Ni5S (space group P-1), at the lattice parameters of Pd5S
functional: HISS
remark: doubtful: the cells may differ in a second way, such as a distortion that only some of them made, so their differences needn't come from the stated change
magnetic moment: 0.72 μB per atom

B2 CoSi
functional: WC
magnetic moment: 0.25 μB per atom

LiVPO5 (space group Aem2)
functional: GGA-PBEsol
magnetic moment: 0.12 μB per atom

FePtCu (space group Imm2), spins up-up-down
functional: WC
magnetic moment: 0.36 μB per atom

TbPd4Au (space group F-43m)
functional: HSE06 hybrid DFT
magnetic moment: 1.00 μB per atom

Pu3Cd (space group P4mm)
functional: PBEsol+SOC
magnetic moment: 0.00 μB per atom

Cu2GaMnSe4 (space group Ama2)
functional: GGA-PBEsol
remark: not the ground state
magnetic moment: 0.54 μB per atom

Ca2VO4 (space group I-42d), spin-polarized, FM
functional: HSE06 hybrid DFT
magnetic moment: 0.14 μB per atom

Co4Fe3Pd (space group P-6m2)
functional: OFR2
magnetic moment: 1.84 μB per atom

Nb2VC (space group P6_3/mmc)
functional: r2SCAN+SOC
magnetic moment: 0.51 μB per atom

Mn2Au3Al (space group P4mm)
functional: r2SCAN meta-GGA
magnetic moment: 1.45 μB per atom

MnFeCoNi (space group R3m), ε_biax = +4.5% in the (0001) plane
functional: GGA-PBEsol
magnetic moment: 0.96 μB per atom
observed: unstrained MnFeCoNi (fcc, Fm-3m): saturation moment per atom = 0.19 μB (as-cast, not at 0 K)

Fe2MnNi (space group Fm-3m)
functional: PBEsol+SOC
magnetic moment: 2.04 μB per atom

C30H16N9 (space group P-1)
functional: DFT-LDA
magnetic moment: 0.00 μB per atom

TaMoCo3Cu (space group R3m)
functional: r2SCAN meta-GGA
magnetic moment: 1.10 μB per atom

CrCoPt2 (space group P4/mmm), +4.5% biaxial strain parallel to (001), zero out-of-plane strain
functional: GGA-PBEsol
remark: doubtful
magnetic moment: 0.29 μB per atom

YRu3AlBi (space group P-6m2)
functional: revTPSS
magnetic moment: 0.12 μB per atom

Sc6MnZnN2 (space group R32)
functional: DFT-LDA
magnetic moment: 0.36 μB per atom

Cs2MoI3Br3 (space group P-3m1), ε_biax = +1% in the (0001) plane
functional: r2SCAN meta-GGA
magnetic moment: 0.22 μB per atom

Mn3Sn (space group Fm-3m)
functional: BEEF-vdW
remark: not the ground state
magnetic moment: 1.81 μB per atom

Pd2NiIn (space group P4/mmm)
functional: DFT-LDA
magnetic moment: 0.07 μB per atom

C6H18Cr2N12 (space group R-3), pressure: 4 GPa
functional: r2SCAN+rVV10
magnetic moment: 0.16 μB per atom

MnFe5 (space group Amm2)
functional: r2SCAN meta-GGA
magnetic moment: 2.63 μB per atom

C10H24N2NiO6 (space group C2), at 4 GPa
functional: rVV10
magnetic moment: 0.05 μB per atom

AmAs (space group R-3m)
functional: GGA-PBEsol
remark: not the ground state
magnetic moment: 0.00 μB per atom

NdZnAl (space group P-62m)
functional: GGA-PBEsol
magnetic moment: 1.26 μB per atom

BaMn2F6 (space group P-31m), 120° spiral magnetic order
functional: PBEsol+U
magnetic moment: 0.00 μB per atom

CoPd5 (space group Cmmm), parallel magnetic moments
functional: r2SCAN-L
magnetic moment: 0.62 μB per atom

H4FeO2Br2 (space group C2/m), parallel magnetic moments
functional: DFT-LDA
magnetic moment: 0.44 μB per atom

CdSnCu2O4 (space group Pmm2)
functional: r2SCAN meta-GGA
magnetic moment: 0.24 μB per atom

Cs5CoSeO2 (space group P4/mmm)
functional: PBE0-1/3
magnetic moment: 0.22 μB per atom

Co5Ge (space group P-3m1), pressure: 5 GPa
functional: GGA-PBEsol
magnetic moment: 1.11 μB per atom